Simulation summary

Al6TeO12 (P-31c, No. 163) by hybrid DFT (HSE06) -> heat of formation -2.7 eV/atom
strontium lead zirconium oxide (Sr2PbZrO6) (P21/c, No. 14) by DFT (r2SCAN) -> heat of formation -2.8 eV/atom
GaGe6As (I-42m, No. 121) by hybrid DFT (HSE06) -> heat of formation 0.0 eV/atom
Ru4Pd2Ag7Zn2Ge2Si (P4/mmm, No. 123) by DFT-PBEsol -> heat of formation -0.2 eV/atom
Cu2ZnSiTe4 (I-42m, No. 121) by HSE06+D3 -> heat of formation -0.2 eV/atom
beryllium cadmium tin phosphide (BeCdSn2P4) (I-4, No. 82) by DFT (r2SCAN) -> heat of formation -0.2 eV/atom
tantalum vanadium oxide (Ta2V4O9) (P3c1, No. 158) by r²SCAN+U -> heat of formation -2.7 eV/atom
RuTa2O6 (P42/mnm) by DFT (r2SCAN) -> heat of formation -2.5 eV/atom
LaP (P63/mmc) by DFT (r2SCAN) -> heat of formation -1.8 eV/atom [lab value: LaP (NaCl type, Fm-3m): formation enthalpy -72.2 kcal/mol]
scandium thorium sulfide (ScThS3) (Cmcm, No. 63) by r²SCAN+rVV10 -> heat of formation -2.3 eV/atom
beryllium tin telluride (Be9Sn4Te13) (P3m1, No. 156) by r²SCAN+rVV10 -> heat of formation -0.3 eV/atom
copper beryllium gallium sulfide (CuBe2GaS4) (I-4, No. 82) by hybrid DFT (HSE06) -> heat of formation -0.9 eV/atom
SrCdO2 (Fd-3m) by DFT (r2SCAN) -> heat of formation -2.1 eV/atom
nickel phosphide (NiP) (Fm-3m, No. 225) by DFT (r2SCAN) -> heat of formation -0.2 eV/atom
LiMoO2 (I41/amd) by r²SCAN+U -> heat of formation -2.1 eV/atom
LuY(BO3)2 (P-1, No. 2) by r²SCAN0 -> heat of formation -3.4 eV/atom